Calculated properties

[DFT (r2SCAN)] LaRh2Al9 in I41/amd: unscreened plasma energy of free electrons = 2.46 eV, least unscreened plasma energy over polarisations = 1.88 eV, lowest plasmon = 15.96 eV, plasmonic quality −ε1/ε2 at 633 nm = 0.02, sunlight absorbed by an opaque piece = 37 %, daylight through a 10 nm film = 17 %
[DFT (r2SCAN)] SrIn in Pmma, No. 51: unscreened plasma energy of free electrons = 4.25 eV, least unscreened plasma energy over polarisations = 3.03 eV, lowest plasmon = 10.21 eV, plasmonic quality −ε1/ε2 at 633 nm = 0.17, sunlight absorbed by an opaque piece = 37 %, daylight through a 10 nm film = 27 %
[DFT (r2SCAN)] ErGa2 in P6/mmm: unscreened plasma energy of free electrons = 5.02 eV, least unscreened plasma energy over polarisations = 4.39 eV, lowest plasmon = 14.37 eV, sunlight absorbed by an opaque piece = 49 %, daylight through a 10 nm film = 26 %, width of hyperbolic range = 0.00 eV
[DFT (r2SCAN)] Zr6Ni16Al7 in Fm-3m: unscreened plasma energy of free electrons = 2.33 eV, lowest plasmon = 16.13 eV, plasmonic quality −ε1/ε2 at 633 nm = 0.22, sunlight absorbed by an opaque piece = 38 %, daylight through a 10 nm film = 22 %, mean interband ε2 from 800 to 2500 nm = 48
[DFT (r2SCAN)] Ba2Pt6SiAs in R-3m: unscreened plasma energy of free electrons = 3.54 eV, least unscreened plasma energy over polarisations = 2.19 eV, lowest plasmon = 11.15 eV, sunlight absorbed by an opaque piece = 48 %, daylight through a 10 nm film = 29 %, width of hyperbolic range = 0.00 eV
[DFT (r2SCAN)] Sc₆P₂S₃ in C2/m, No. 12: unscreened plasma energy of free electrons = 3.17 eV, least unscreened plasma energy over polarisations = 2.90 eV, lowest plasmon = 18.43 eV, plasmonic quality −ε1/ε2 at 633 nm = 0.55, sunlight absorbed by an opaque piece = 48 %, daylight through a 10 nm film = 56 %
[DFT (r2SCAN)] Y₂AuAs in Cmcm, No. 63: unscreened plasma energy of free electrons = 3.00 eV, least unscreened plasma energy over polarisations = 1.07 eV, lowest plasmon = 13.93 eV, sunlight absorbed by an opaque piece = 56 %, daylight through a 10 nm film = 36 %, width of hyperbolic range = 0.13 eV
[DFT (r2SCAN)] La3NiRh2In2Sn in Amm2: unscreened plasma energy of free electrons = 2.75 eV, least unscreened plasma energy over polarisations = 2.27 eV, lowest plasmon = 12.55 eV, plasmonic quality −ε1/ε2 at 633 nm = 0.02, sunlight absorbed by an opaque piece = 44 %, daylight through a 10 nm film = 23 %
[DFT (r2SCAN)] Fr2TaPo3O12 in R-3m: unscreened plasma energy of free electrons = 1.60 eV, least unscreened plasma energy over polarisations = 1.53 eV, lowest plasmon = 13.71 eV, interband onset = 0.61 eV, sunlight absorbed by an opaque piece = 82 %, daylight through a 10 nm film = 76 %
[DFT (r2SCAN)] LaFeCoB₂ in I-4m2, No. 119: unscreened plasma energy of free electrons = 2.66 eV, lowest plasmon = 13.65 eV, sunlight absorbed by an opaque piece = 52 %, daylight through a 10 nm film = 34 %, width of hyperbolic range = 0.00 eV, mean interband ε2 from 800 to 2500 nm = 24
[DFT (r2SCAN)] Ni₆RuGa in Fmmm, No. 69: unscreened plasma energy of free electrons = 4.04 eV, least unscreened plasma energy over polarisations = 3.53 eV, plasmonic quality −ε1/ε2 at 633 nm = 0.49, sunlight absorbed by an opaque piece = 31 %, daylight through a 10 nm film = 18 %, width of hyperbolic range = 0.00 eV
[DFT (r2SCAN)] Pd₃In₂As in Cmcm, No. 63: unscreened plasma energy of free electrons = 4.46 eV, least unscreened plasma energy over polarisations = 4.25 eV, lowest plasmon = 10.88 eV, plasmonic quality −ε1/ε2 at 633 nm = 0.50, sunlight absorbed by an opaque piece = 36 %, daylight through a 10 nm film = 31 %